Computed values

| Crystal | Space group | Functional | Remark | net magnetization [μ_B/atom] |
|---|---|---|---|---|
| Ni4AuAl3 | P4/mmm | r2SCAN | - | 0.00 |
| zinc aluminum telluride (ZnAl₂Te₄) | I4̄2m, no. 121 | r2SCAN+rVV10 | - | 0.00 |
| Sr₃PbO₄ | Pmn2₁, no. 31 | r2SCAN | - | 0.00 |
| orthorhombic dimanganese boride | - | r2SCAN | - | 0.00 |
| Rb₂VO₃ | Cmcm, no. 63 | r2SCAN+rVV10 | the magnetic order is undecided | 0.17 |
| Cr₃Au₅ | Cmmm, no. 65 | r2SCAN+rVV10 | - | 0.59 |
| La2Pt6Si | R-3m | r2SCAN | - | 0.00 |
| PdNb₃₁N₃₂ | Pm3̄m, no. 221 | r2SCAN | - | 0.00 |
| Au2CdBi | P-6m2 | r2SCAN | - | 0.00 |
| VCrSi₄ | P2, no. 3 | r2SCAN | - | 0.16 |
| Ba₄PtO₆ | R3̄c, no. 167 | r2SCAN+rVV10 | - | 0.00 |
| Ni₆GaSi | P4/mmm, no. 123 | r2SCAN | - | 0.16 |
| LaZnGa | P63/mmc | r2SCAN | - | 0.00 |
| Cs₂GeSe₃ | C2/m, no. 12 | r2SCAN+rVV10 | - | 0.00 |
| In₃₁AlO₄₈ | R3, no. 146 | r2SCANh | - | 0.00 |
| Fe₅Co₃ | Im3̄m, no. 229 | OFR2 | - | 2.32 |